Simulation summary

In4AlP4As (#119) | DFT-PBEsol | hole mass (harmonic mean over directions) 0.144 m_e | shear modulus (Hill average) 33.03 GPa | Young's modulus (Hill average) 85.31 GPa | elastic constant C11 120.3 GPa | elastic constant C12 31.72 GPa
ZnSb2 (P21/c), (001) surface, 8.6 Å film | HSEsol+SOC | ionization energy 4.8 eV